Computed values

When tetragonal beryllium telluride [P42/mnm, no. 136] is calculated with r2SCAN, the onset of strong absorption (10 per μm) is 4.009 eV, the reflectance at 589 nm is 22.03 %, the refractive index at 589 nm is 2.769, the extinction coefficient at 589 nm is 0.000, the refractive index at 193 nm is 1.813 and the extinction coefficient at 193 nm is 2.920. In the lab, BeTe (F-43m) shows a refractive index of 2.65 (at 589 nm). We ran rSCAN on orthorhombic B5N3P2 [Imm2, no. 44] and found that its onset of strong absorption (10 per μm) is 3.971 eV, its reflectance at 589 nm is 21.94 %, its refractive index at 589 nm is 2.762, its extinction coefficient at 589 nm is 0.006, its refractive index at 193 nm is 3.304 and its extinction coefficient at 193 nm is 1.191. We ran HSE06 on tetragonal CaMg2NBi [P4/mmm, no. 123] (cell parameters taken from CaMg2NSb) and found that its onset of strong absorption (10 per μm) is 1.938 eV, its reflectance at 589 nm is 33.38 %, its refractive index at 589 nm is 3.632, its extinction coefficient at 589 nm is 0.594, its refractive index at 193 nm is 1.398 and its extinction coefficient at 193 nm is 1.991. We ran r2SCAN on orthorhombic rubidium iodate [Pmn21, no. 31] and found that its onset of strong absorption (10 per μm) is 3.826 eV, its reflectance at 589 nm is 11.29 %, its refractive index at 589 nm is 2.012, its extinction coefficient at 589 nm is 0.000, its refractive index at 193 nm is 1.786 and its extinction coefficient at 193 nm is 0.761. When hexagonal Mg5CdO6 [P-6m2, no. 187] (cell parameters taken from Mg5ZnO6) is calculated with PBE0-1/3, the onset of strong absorption (10 per μm) is 6.615 eV, the reflectance at 589 nm is 5.607 %, the refractive index at 589 nm is 1.621, the extinction coefficient at 589 nm is 0.000, the refractive index at 193 nm is 1.786 and the extinction coefficient at 193 nm is 0.125. When orthorhombic Be2TeO [Cmmm, no. 65] is calculated with TM, the onset of strong absorption (10 per μm) is 3.270 eV, the reflectance at 589 nm is 21.42 %, the refractive index at 589 nm is 2.722, the extinction coefficient at 589 nm is 0.047, the refractive index at 193 nm is 2.353 and the extinction coefficient at 193 nm is 2.037. We ran HSE06 on RbKO [F-43m] and found that its onset of strong absorption (10 per μm) is 4.259 eV, its reflectance at 589 nm is 7.343 %, its refractive index at 589 nm is 1.743, its extinction coefficient at 589 nm is 0.000, its refractive index at 193 nm is 1.781 and its extinction coefficient at 193 nm is 0.074. When TlSb2O4Br [P4/mmm] is calculated with r²SCAN+D4, the onset of strong absorption (10 per μm) is 2.433 eV, the reflectance at 589 nm is 24.11 %, the refractive index at 589 nm is 2.928, the extinction coefficient at 589 nm is 0.046, the refractive index at 193 nm is 2.025 and the extinction coefficient at 193 nm is 2.098. When tetragonal YBiO2F2 [P-4m2, no. 115] is calculated with DD-r²SCANH, the onset of strong absorption (10 per μm) is 5.743 eV, the reflectance at 589 nm is 10.93 %, the refractive index at 589 nm is 1.988, the extinction coefficient at 589 nm is 0.000, the refractive index at 193 nm is 2.306 and the extinction coefficient at 193 nm is 0.596. When hexagonal NaCuF2 [P63/mmc, no. 194] is calculated with TASK, the onset of strong absorption (10 per μm) is 5.721 eV, the reflectance at 589 nm is 5.087 %, the refractive index at 589 nm is 1.580, the extinction coefficient at 589 nm is 0.049, the refractive index at 193 nm is 1.497 and the extinction coefficient at 193 nm is 0.163. When cubic Rb2NaInCl6 [Fm-3m, no. 225] is calculated with HSE06, the onset of strong absorption (10 per μm) is 5.889 eV, the reflectance at 589 nm is 6.140 %, the refractive index at 589 nm is 1.659, the extinction coefficient at 589 nm is 0.000, the refractive index at 193 nm is 1.779 and the extinction coefficient at 193 nm is 0.246. When orthorhombic Ca2MgSe3 [Immm, no. 71] is calculated with HSE06, the onset of strong absorption (10 per μm) is 4.425 eV, the reflectance at 589 nm is 16.82 %, the refractive index at 589 nm is 2.390, the extinction coefficient at 589 nm is 0.000, the refractive index at 193 nm is 2.567 and the extinction coefficient at 193 nm is 1.538.